{"compound": "monoclinic HfO2", "system": "substitutional Ta on the Hf site complexed with substitutional Y on the Hf site, charge +1, spin 1/2, about C1 symmetry, nucleus: Hf with 7 O at 2.03 to 2.29 Å, 2.14 Å from the atom with the most spin", "method": "PBEsol on HSE06 geometries", "remark": "the isotropic part lacks core polarization", "isotropic hyperfine coupling constant of ¹⁷⁷Hf [MHz]": -12.1, "¹⁷⁷Hf dipolar HFC A_dip (A∥ = A_iso + 2A_dip) [MHz]": -0.42}